Computed values

r2SCAN+rVV10 predicts that Cs$_4$Sb$_2$O$_5$ (space group No. 8) has a Sb–O nearest-neighbor distance of 1.91 angstrom and a Cs–O nearest-neighbor distance of 2.89 angstrom. r2SCAN+rVV10 gives PbCN$_2$ (space group No. 62) a mean Pb on-site force constant of 93 N/m, a mean C on-site force constant of 827 N/m and a mean N on-site force constant of 457 N/m. r2SCAN+SOC gives electrons in LiBa2ReN4 (space group P21/m) a thermoelectric power at 600 K and a carrier density of 1e+18 cm⁻³ of -572 μV/K, a thermoelectric power at 600 K and a carrier density of 1e+19 cm⁻³ of -374 μV/K, a thermoelectric power at 600 K and a carrier density of 1e+20 cm⁻³ of -186 μV/K and a thermoelectric power at 600 K and a carrier density of 1e+21 cm⁻³ of -48 μV/K. r2SCAN+rVV10 predicts that brushite (CaHPO$_4$·2H$_2$O) has a P a-axis RMS displacement at 298 K of 0.080 angstrom, a root mean square displacement (RMSD) of P along the crystallographic b axis at 298 K of 0.086 angstrom, a r.m.s. amplitude of thermal vibration of P along the c-axis at T = 298 K of 0.084 angstrom, an O a-axis RMS displacement at 298 K of 0.125 angstrom, a root mean square displacement (RMSD) of O along the crystallographic b axis at 298 K of 0.109 angstrom and a r.m.s. amplitude of thermal vibration of O along the c-axis at T = 298 K of 0.125 angstrom. r2SCAN+U predicts that Nd2US5 (space group Pnma) (remark: without LO-TO splitting) has a highest phonon wavenumber at q = 0 (without LO–TO splitting) of 335 cm-1. r2SCAN predicts that yttrium copper sulfide (YCu$_3$S$_3$) (space group No. 162) has a mean Y on-site force constant of 128 N/m, a mean Cu on-site force constant of 50 N/m and a mean S on-site force constant of 133 N/m. HSE06+SOC gives electrons in HfZrON2 (space group I4mm) a thermoelectric power at 300 K and a carrier density of 1e+18 cm⁻³ of -496 μV/K, a thermoelectric power at 300 K and a carrier density of 1e+19 cm⁻³ of -299 μV/K, a thermoelectric power at 300 K and a carrier density of 1e+20 cm⁻³ of -112 μV/K and a thermoelectric power at 300 K and a carrier density of 1e+21 cm⁻³ of -14 μV/K. r2SCAN predicts that Nb$_3$B$_3$C (space group No. 63) has a phonon energy at which the cumulative resistivity at 77 K reaches 50% of its total of 16 meV.